Simulation summary

As measured, AlP (F-43m) has a density of 2.4 g/cm³ (cubic, 300 K) and a cohesive energy of 4.26 eV per atom. zinc blende AlP (space group F-43m) was studied in r2SCAN+rVV10, where its density equals 2.35 g/cc, its energy relative to competing phases equals -561 meV atom⁻¹ and its energy of cohesion equals 4.37 eV/atom.

Within r2SCAN+rVV10, NaV$_2$F$_6$ (space group P-31m) (remark: the magnetic order is undecided) is found to have a site magnetic moment (max.) of 1.91 μB, a μ_0M_s of 0.52 T, an abs((N_↑ − N_↓)/(N_↑ + N_↓)) at E$_F$ of 100 % and a ferromagnetic stabilization energy relative to the lowest competing magnetic order of 0.0 meV per magnetic atom.

Ca2FeIrO6 (space group P21/c) was studied in DFT-r2SCAN, where its formation energy equals -2.1 eV/atom.

Rb$_2$RuO$_4$ (space group Pnma) was studied in DFT-r2SCAN, where its net magnetization equals 0.0 μB/atom.

TlAg$_3$O$_3$ (space group I4$_1$32) was studied in DFT-r2SCAN, where its net magnetization equals 0.0 μB/atom.

CuCoO$_3$ (space group R-3) was studied in r2SCAN+rVV10, where its density equals 6.39 g/cc and its energy of cohesion equals 4.57 eV/atom.

antifluorite K2Se (space group Fm-3m) was studied in DFT-HSE06, where its calculated band-gap energy equals 3.1 eV.

Within DFT (LDA), LaYO$_3$ (space group R3c) (compare: mixture) is found to have a volume V calculated within the local density approximation (LDA) of 14.99 A^3/atom and an E$_f$ (LDA) of -3.787 eV/atom.

Within DFT-r2SCAN, Na$_2$ZnH$_4$ (space group P2$_1$/m) is found to have a calculated band-gap energy of 4.6 eV.

Hf$_3$V$_2$Pt$_3$C (space group P6$_3$/mcm) was studied in DFT-r2SCAN, where its density equals 14.60 g/cc, its energy relative to competing phases equals 100 meV atom⁻¹, its energy of cohesion equals 6.80 eV/atom and its D(E$_F$) equals 0.91 per eV per atom.

Within DFT-r2SCAN, TaMoCo3Si (space group P63mc) is found to have a formation energy of -0.3 eV/atom.

Within DFT-HSE06, Co3MnF12 (space group P-1) is found to have a net magnetization of 0.4 μB/atom.

Ca$_3$Al$_2$Ge$_2$ (space group Immm) was studied in DFT-r2SCAN, where its net magnetization equals 0.0 μB/atom.

perovskite KVF$_3$ was studied in r2SCAN+U, where its density equals 3.45 g/cc and its energy relative to competing phases equals -30 meV atom⁻¹.

KTbSe$_4$ (space group P4/nbm) was studied in DFT-PBE, where its atomic volume equals 28 A^3/atom.

LiAgF$_6$ (space group Fm-3m) was studied in DFT-PBE, where its formation energy equals -1.3 eV/atom.